Simulation summary

aluminum orthoniobate (P2₁/c, No. 14) by r2SCAN meta-GGA (remark: without LO-TO splitting) → top zone-centre optical mode 865 cm^-1